Formula & System & Theory & Remark & Segregation energy from its most stable site in bulk RuAl (negative if bound) [eV] \\
\hline
interstitial C at the Σ75 (3 -4 0)/(2 -11 10) 52.2° asymmetric grain boundary in CsCl-type RuAl & MLIP stability rank 65/125 (rank 1 most stable), solute coverage 0.75 atoms/nm² & RPBE & not checked against measurements & 0.18 \\